DFT results

rev-vdW-DF2//r2SCAN+rVV10 gives the etch step (*O)3SiF + CF2(g) → (*O)2SiF-CF2-*O (CF2 inserting into the Si-O back bond) on a-SiO₂ with 4.1 F atoms/nm² (site Si initially bonded to F (1.56 Å), O (1.61 Å), O (1.62 Å) and O (1.64 Å), breaking the 1.62 Å bond, 1.45 nm² cell) (remark: not checked against measurements; one patch of a glass that a learned potential made; one site of one small amorphous model; the surface is metastable, as it has a lower form) an initial-state adsorption energy Ead (negative for binding) of -0.28 eV and a reaction energy ΔEr (product relative to isolated reactants) of -1.34 eV.